Computed values

Ba2Ag2SeTeF2 [P4mm], Bi_Se, 1 in every 4 substituted | DFT (LDA) (remark: doubtful: it includes the strain energy of another functional's geometry) | substitution energy E_sub 2.33 eV
Nb3Au2 [I4/mmm], (110) surface plane, 9.5 Å thick | DFT-PBEsol | D(E) averaged from about 0.2 eV below to about 0.2 eV above E_F 0.763 states/eV per atom
Ca2AgAuAs2 [P-6m2], (11-20) surface plane, 8.8 Å thick | DFT-PBEsol | surface energy 0.92 J/m^2
Hf2TiPt9 [P4/mmm], v_Hf[0], vs. pure elements, 48 atoms/cell | PET-OMat-S (machine-learned potential) | formation energy 3.59 eV
ordered ScOCl0.5Br0.5 [Pmm2], two-dimensional structure, layer count 3 | HSE06+D3 | cleavage energy E_cl 0.16 J/m^2
Ta3W4 [I4/mmm], (101) surface, 9.5 Å film | DFT-PBEsol | D(E) averaged from about 0.2 eV below to about 0.2 eV above E_F 0.940 states/eV per atom
CsCrSe2 [R-3m], (11-20) surface plane, 9.6 Å thick | DFT (r2SCAN) | magnetic moment per atom 0.75 μB/atom
SrB2SnS6 [P-1] | DFT-PBEsol | average volume per atom 22.2 Å^3/atom
ZrVS2Se2 [P2/m], two-dimensional structure, layer count 2 | rev-vdW-DF2 | work function φ 5.76 eV
MnCo2Ga8 [Cmmm], (110) surface plane, 6.4 Å thick | DFT-PBEsol | D(E) averaged from about 0.2 eV below to about 0.2 eV above E_F 0.564 states/eV per atom | spin polarization ratio near the Fermi energy -20.11 % | maximum atom-resolved spin moment 2.071 μ_B
Ni3In [P63/mmc], Cu substituting for Ni, 1 in 18 | SevenNet-l3i5 (machine-learned potential) | substitution energy E_sub 0.06 eV
Fr2Na3LiP2 [Pm] | DFT (r2SCAN) | formation energy -0.42 eV/atom
Sn2BiSbSeS4 [Cm] | PET-OMAD-S+D3(BJ) (machine-learned potential) | formation energy -0.45 eV/atom
ordered Sr0.75Ca0.25FeO3 [P4/mmm], Zn_Fe, 1 in every 8 substituted | r2SCAN+rVV10 | D(E) averaged from about 0.4 eV below to about 0.4 eV above E_F 0.115 states/eV per atom | spin polarization ratio near the Fermi energy 20.76 % | total spin magnetic moment of the cell 25.84 μ_B | maximum atom-resolved spin moment 3.296 μ_B
Sr2Pt3Al4Ge [P-4m2], Sn_Ge, 1 in every 4 substituted | vdW-DF3-opt2 (remark: doubtful: it includes the strain energy of another functional's geometry) | substitution energy E_sub 0.26 eV
SrAg6Zn6 [C2/m], neutral Zn-on-Ag antisite (site 2 of 3), 26-atom cell | DFT (r2SCAN) | mean outward displacement of first-shell atoms from the defect site -0.019 Å | largest host-atom relaxation distance 0.079 Å
HfFeB4 [Cmmm] | MACE-MPA-0 (machine-learned potential) | formation energy -0.68 eV/atom
VMn2Ga [Fm-3m] | DFT (LDA) (remark: doubtful: it includes the strain energy of another functional's geometry) | formation energy -0.07 eV/atom
Ti5NbAl2C4 [P3m1] | HISS | D(E) averaged from about 0.4 eV below to about 0.4 eV above E_F 0.246 states/eV per atom
ZnAl [P4/nmm], O_i[0], calculated in a cell of 32 atoms | DFT (r2SCAN) (remark: doubtful) | D(E) averaged from about 0.4 eV below to about 0.4 eV above E_F 0.308 states/eV per atom
TaV5N10 [Cm] | rMS-RPBEl | calculated bandgap 0.46 eV
ordered LaP0.2Sb0.8 [I4/mmm], (110) surface plane, 12.7 Å thick | r2SCAN+D4 | work function φ 3.86 eV
AgTlSnF6 [P312], Li_i[0], vs. pure elements, 27 atoms/cell | SCAN (remark: doubtful: it includes the strain energy of another functional's geometry) | formation energy -2.18 eV
Nb5Ga4 [P6_3/mcm], Si_Ga (9-fold site), 1 in every 16 substituted | hybrid DFT (HSE06) | substitution energy E_sub -0.73 eV
palmierite-type Ba3Nb2O8 [R-3m], Au substituting for Nb, 1 in 4 | DFT (r2SCAN) | unit-cell parameter a 6.028 Å | c-axis lattice parameter 21.56 Å | mean distance between the dopant and its 4 nearest neighbours 1.970 Å | volumetric strain based on volume per atom -0.182 %
SrV3O8 [C2/m], (110) surface plane, 9.3 Å thick | SOGGA | CBM depth below vacuum 4.54 eV
AlIn3O4 [Amm2] | DFT (r2SCAN) | formation energy -1.84 eV/atom
TiPdGe [P-62m] | mBEEF (remark: doubtful: the average over energy may be far from the value at the Fermi level itself, and can even change the other way) | D(E) averaged from about 0.4 eV below to about 0.4 eV above E_F 0.584 states/eV per atom
MgZr3N [Pm-3m], Mg_Zr[0], calculated in a cell of 35 atoms | DFT (r2SCAN) | D(E) averaged from about 0.4 eV below to about 0.4 eV above E_F 0.517 states/eV per atom
ordered Sn0.2Ge0.8S0.2Se0.8 [R3m] | PET-OMAD-S (machine-learned potential) | G_H 25.90 GPa | polycrystalline Young's modulus (Hill) 65.05 GPa | elastic stiffness constant C11 95.00 GPa | elastic stiffness constant C12 27.03 GPa | elastic stiffness constant C13 33.43 GPa | elastic stiffness constant C33 45.50 GPa
Au4InSn2 [Pbam], Hg_In, 1 in every 4 substituted | DFT-PBEsol | substitution energy E_sub 0.48 eV
TaSiC2 [Cm], Ga substituting for Si (site 1 of 2), 1 in 12 | hybrid DFT (HSE06) | D(E) averaged from about 0.4 eV below to about 0.4 eV above E_F 0.239 states/eV per atom